Simulation summary

formula; symmetry; case; theory; remark; result
TiV2O4; P-1; (11-2) surface, on: cation, u: V 2.5; r²SCAN+U with 2.5 eV on V; -; "Ead of CO on a metal(loid) cation -0.90 eV; Ead of H2O on a metal(loid) cation -0.78 eV; adsorption energy difference (CO minus H2O) at a metal or metalloid cation site -0.12 eV"
YZr5N4; C2/m; dilute As solute; DFT-r2SCAN; -; "solution energy of As relative to its pure element -0.38 eV; arsenic solution energy E_sol at saturation 3.01 eV; V(cell with one As solute) − V(pristine cell) 15.7 Å^3"
SnSb2Te3; P3m1; -; DFT-HSE06; -; "calculated smallest direct band-gap energy Eg,dir 0.08 eV; calculated Eg (with SOC) 0.08 eV"
Co2FeO4(103); Imma; -; DFT-r2SCAN; may be polar; surface energy γ 1.38 J/m²
Ruddlesden-Popper Ba2ZrO4; I4/mmm; -; r²SCAN0; -; calculated VBM–CBM gap 5.78 eV
LuRu3B2(20-21); P6/mmm; -; DFT-r2SCAN; -; vacuum work function 4.18 eV
TbThC; R3m; -; r²SCAN+D4; -; bulk modulus 63 GPa
pseudowollastonite-type SrGeO3; -; -; DFT-r2SCAN; without LO-TO splitting; highest-frequency Γ mode without LO–TO splitting 895 cm⁻¹